formula & symmetry & system & functional & remark & result \\
\hline
B4 OZn & - & point defect Mn$_\text{Zn}$, charge +2, spin 3/2, about Cs symmetry, nucleus: Mn with 4 O at 1.77 to 1.82 Å, part of the defect and with the most spin & PBEsol on HSE06 geometries & transition-metal guests' couplings missed their lab check; the orbital term is left out, and may be large & ⁵⁵Mn isotropic hyperfine coupling constant -103 MHz; ⁵⁵Mn anisotropic hyperfine coupling b (A∥ = a + 2b) -27.5 MHz \\
bare Si(100), with buckled dimers (p(2×2)) & - & Si atom (in ClH2Si; bonded to 2 H and Cl, and to Si of the surface) of reacted SiH2Cl2 (split into ClH2Si (on Si) and Cl (on Si)), coverage 0.85 per nm² & PBEsol ΔSCF on r2SCAN+rVV10 geometries & its lab check passed, but had no case like this; other products may be lower & BE(Si 2p3/2) relative to E$_{vac}$ of the surface prior to adsorption (single-line experimental calibration) 105.91 eV; E$_{B}$(Si 2p3/2) − E$_{B}$(substrate Si 2p3/2) 1.57 eV \\
SiO$_{2}$(101) surface (α-cristobalite) bearing 4.9 OH/nm² as single silanols & - & reaction O-H* + AlMe3 → O-AlMe2* + CH4 (first ligand exchange), 1.63 nm² surface cell & ωB97M-V//r2SCAN+rVV10 & not checked against measurements & adsorption energy before reaction, E(adsorbed) − E(separated) -1.06 eV; reaction energy from separated reactants to separated products -2.43 eV; reaction energy at the most stable site found, from separated reactants to separated products -2.68 eV; E(adsorbed products) − E(separated reactants), before desorption -2.60 eV; energy required to desorb the gaseous product 0.17 eV \\
titanium nitride (TiN) & Fm$\bar{3}$m & Ni replacing Ti at the metal-centered coherent twin boundary (cations on the twin plane), (111), & DFT-r2SCAN & - & QTAIM charge of Ni in the site adjacent to the fault plane 0.67 e; nearest-neighbour distance of Ni at the site closest to the fault plane 2.053 Å; net atomic charge of Ni from Bader analysis, far from the fault 0.59 e; nearest-neighbor distance of Ni far from the fault 1.937 Å; ΔV$_{rel}$ at a site remote from the fault plane 0.8 Å^3 \\